Calculated properties

compound; method; remark; result
zirconium strontium oxide glass (Zr0.82Sr0.18O1.82); r2SCAN with HSE06's shift; a learned potential made the glass; "calculated Tauc gap 5.16 eV; refractive index at 633 nm 2.105"
indium tin tungsten oxide glass (Sn/(In+Sn+W) = 0.4, W/(In+Sn+W) = 0.18); r2SCAN with HSE06's shift; a learned potential made the glass; "calculated Tauc gap 3.21 eV; refractive index at 633 nm 2.060"
niobium gallium oxide glass (Nb0.77Ga0.23O2.27); r²SCAN; a learned potential made the glass; static dielectric constant 17.4
Te-Si-Ge glass (20 at.% Si and 18 at.% Ge, balance Te); r2SCAN+rVV10; a learned potential made the glass; "density 4.760 g/cm³; Young's modulus 20.3 GPa; mean coordination 2.74; mean bond length 2.584 Å; formation energy 0.0272 eV/atom"
hafnium scandium oxide glass (Hf0.91Sc0.09O1.955); r2SCAN with HSE06's shift; a learned potential made the glass; "calculated Tauc gap 5.52 eV; refractive index at 633 nm 2.091"
glassy Fe-Co-Ta (20 at.% Co and 18 at.% Ta, balance Fe); r²SCAN; a learned potential made the glass; "density 10.25 g/cm³; mean bond length 2.638 Å; formation energy 0.0839 eV/atom"
indium tin silicon oxide glass (Sn/(In+Sn+Si) = 0.25, Si/(In+Sn+Si) = 0.05); r2SCAN+rVV10; a learned potential made the glass; "density 6.575 g/cm³; Young's modulus 109 GPa; mean coordination of the cations 5.64; mean bond length 2.117 Å; formation energy -1.85 eV/atom"
tin gallium aluminum oxide glass (Ga/(Sn+Ga+Al) = 0.36, Al/(Sn+Ga+Al) = 0.24); r2SCAN with HSE06's shift; a learned potential made the glass; refractive index at 633 nm 1.921